Simulation summary

With r²SCAN on r²SCAN+rVV10 geometries, we obtain for one HCl molecule in hydrogen-free a-SiOC containing 9 at.% carbon (Si42C10O64 cell) (remark: not checked against measurements; the glass is a bond-switching model; for the intact gas, which may also react with the glass) a solution energy at the lowest site (from the free gas, negative if bound, median over 5 cells) of -0.23 eV.

Calculations on the gas-phase dissociative electron attachment e⁻ + Ta(NtBu)(OH)3 → Ta(OH)3⁻ + NtBu with r²SCAN-D4//ωB97X-D3(BJ) (remark: not checked against measurements) yield a thermochemical threshold energy at 0 K of 5.89 eV.

Calculations on a surface Al atom (bonded to 3 O, and to C of the adsorbate; 0.3 Å above the adsorbate-free surface's top heavy atom) beside intact adsorbed benzene on Al2O3(0001) (α phase, clean surface) (adsorbed at an areal density of 0.73/nm²) with r²SCAN on r²SCAN+rVV10 geometries yield a Bader charge of Al (ground state) of 2.45 e and a Bader charge of Al (with the core hole, counting its charge) of 2.82 e.

With r²SCAN+rVV10, we obtain for the etch step (*Si)SiBr3 + HF(g) + H2O(g) → *SiH + H2O(g) + SiBr3F(g) (HF breaking the last Si-Si back bond, with H2O as the proton's relay) on Si(111) with a full layer of H, one on each top Si atom (1.15 nm² slab cell) a length of the new Si-H bond in the product of 1.50 Å.

Calculations on the reaction Co(Me-amd)* → Co(CH3NC(CH3)NCH2)* + H* on Co(0001) (Me-amd: N,N'-dimethylacetamidinate) with rev-vdW-DF2 (remark: this method puts whole depositions too far uphill) yield a reaction energy (each species adsorbed separately) of -0.33 eV.

Calculations on the N_O defect in a-In-Ga-Zn-O with a cation ratio of In:Ga:Zn = 1:2:1 (mean over sites, Fermi level at the conduction band minimum, against ½N2 and ½O2) with HSE06 (remark: a learned potential made the glass; not checked against measurements, and a related check on crystals missed; a single hole may be bound too weakly) yield a formation energy (charge 0) of 4.60 eV.

With transition-state theory on optB88-vdW//r²SCAN+rVV10, we obtain for the reaction Ru(chd)(CO)3 → C9H7O3Ru* + H* (by C-H scission; Ru(chd)(CO)3 = tricarbonyl(1,3-cyclohexadiene)ruthenium) at a full inhibitor layer of bis(dimethylamino)dimethylsilane (bound by SiMe2(NMe2)2 → SiC6H17N2* + ½ H2; 1.9 per nm²) on bare ruthenium(0001) (A = 1.57 nm², P = 10 Pa) (remark: not checked against measurements; an unconfirmed saddle; the inhibitors move aside, over an unknown barrier; with estimated vibrations) a Arrhenius activation energy of the reaction from the adsorbed state (250 °C) of 1.10 eV, a log10 of the rate constant of the reaction from the adsorbed state in s⁻¹ (250 °C) of -0.4 and a log10 of the reaction probability per collision (250 °C) of -12.6.

Calculations on CH3NCH(a) → CH3NC(a) + H(a) on the Mo(321) facet with r²SCAN+rVV10//rev-vdW-DF2 (remark: the same calculation in rev-vdW-DF2 missed its lab check) yield an activation barrier from the adsorbed reactant of 0.58 eV.

Calculations on the gas-phase ion-pair formation e⁻ + IrMeF2 → IrMeF⁺ (rearranged) + F⁻ + e⁻ with PBE0-D3(BJ)//ωB97X-D3(BJ) (remark: not checked against measurements) yield a thermochemical threshold energy at 0 K of 9.89 eV.

With transition-state theory on RPBE with PBEsol's prefactor, we obtain for a single Rh adatom at an A-type step on Rh(111) with Ni in every other edge site (remark: the same calculation in r2SCAN+rVV10 missed its lab check on barriers; the slab's magnetism may be an artefact; the added element's arrangement is assumed; the prefactor is assumed, and may be tenfold off) a rate per path of descending the step by exchange (25 °C) of 1e+08 s⁻¹, a rate per path of descending the step by exchange (100 °C) of 7.7e+08 s⁻¹, a rate per path of descending the step by exchange (250 °C) of 7.8e+09 s⁻¹ and a rate per path of descending the step by exchange (400 °C) of 2.8e+10 s⁻¹.

Calculations on gaseous SEt with PBE0-D3(BJ) yield a dipole moment of 1.82 D, a HOMO energy of -6.60 eV, a theoretical HOMO-LUMO gap of 2.87 eV, a zero-point energy of 169.8 kJ/mol, a standard entropy at 298 K of 283 J/(mol K) and a harmonic wavenumber of the strongest infrared band of 3049 cm-1.

With RPBE on r²SCAN+rVV10 geometries, we obtain for a shorted capacitor of monoclinic (P21/c) HfO2 (001) between W(110) electrodes (8 cation planes thick, clamped to the polar phase's lattice, twofold axis a along the polar phase's long axis, bcc W strained to fit the film, abrupt single-domain model) (remark: the same calculation in HSE06 missed its lab check) an electron barrier (mean of both interfaces) of 1.19 eV and a hole barrier (mean of both interfaces) of 3.00 eV.

Calculations on a Zn atom (bonded to 5 O; to 4 O without the defect; 2.41 Å from the defect) at interstitial H (charge -1; as a hydroxyl; nearest metals Zn at 2.2 Å, Zn at 2.4 Å, In at 2.8 Å, Ga at 2.9 Å and Zn at 3.1 Å) in InGaZnO4 (amorphous) with r2SCAN (remark: such values missed their lab check; a learned potential made the glass; metals trap two of the electrons, and in HSE06 such forms are almost never as stable as charge +1; includes a lasting rearrangement of the glass) yield a quadrupole coupling C_Q of ⁶⁷Zn of 43.1 MHz and a field-gradient asymmetry η of 0.73.

Calculations on the reaction O-H* + Hf(MeCp)2Me2 → O-Hf(MeCp)2Me* + CH4 (Hf(MeCp)2Me2 = dimethylbis(methylcyclopentadienyl)hafnium) at a full inhibitor layer of aniline (bound by aniline + OH* → C6H6N* + H2O; 4.2 per nm²) on amorphous HfO2 with 6.7 OH/nm² (in-plane cell area 1.19 nm²) with rev-vdW-DF2//r²SCAN+rVV10 (remark: not checked against measurements; crowded by its periodic images; from a constrained structure, not a true saddle; one patch of a glass that a learned potential made) yield an activation barrier (from the adsorbed state) of 5.21 eV.

Calculations on H in an interstitial position complexed with a Si vacancy defect in quartz (silica) (space group P3221) (charge +1, spin 1, about C1 symmetry, nucleus: Si with 4 O at 1.61 to 1.70 Å, 3.7 Å from the atom with the most spin) with r²SCAN on HSE06 geometries yield a net spin on the atom (in its Voronoi cell) of 0.000 electrons.

Calculations on an O atom (bonded to 2 Ga and 1 Zn; 2.89 Å from the defect) at an O vacancy (charge 0; the missing O was bonded to 1 Ga and 2 Zn; nearest metals Zn at 1.3 Å, Ga at 1.8 Å, Zn at 2.8 Å, Ga at 3.0 Å and Zn at 3.1 Å) in amorphous gallium-zinc oxide (2:1 Ga:Zn) with r2SCAN (remark: such values missed their lab check; a learned potential made the glass; includes a lasting rearrangement of the glass) yield a quadrupole coupling C_Q of ¹⁷O of 5.49 MHz and a field-gradient asymmetry η of 0.25.